Formula	Space group	Case	Functional	Result
NiCo2Fe	#123	(110) face, 6.9-Å-thick slab	DFT-PBEsol	workfunction 4.75 eV
GaRu3	#139	(100) face, 5.6-Å-thick slab	DFT-r2SCAN	mean density of states in a window of roughly ±0.2 eV centred on EF 1.458 states/eV per atom
PbSnSi4C5Ge	#8	-	DFT-r2SCAN	E_f 0.37 eV/atom
Si (silicon)	-	(001) face, H-terminated 9.5 Å slab	DFT-r2SCAN	ionization potential (IP) 5.26 eV